First-principles data

monoclinic LiNaGeO₃ [C2, #5] | DFT-HSE06 | calculated least direct gap 5.22 eV
LuCu5S4 [Pmc21] | DFT-r2SCAN | volume 16.2 Å³ per atom
LaPtSn [P-62m] | DFT-PBE | density 10.35 g/cm³ | energy above competing phases -124 meV/atom | cohesive energy 5.38 eV/atom | states at Fermi level 0.32 per eV per atom
rhombohedral TiP₂Se₃S₃ [R3, #146] | DFT-r2SCAN | density 3.20 g/cm³ | energy above competing phases 13 meV/atom | cohesive energy 3.70 eV/atom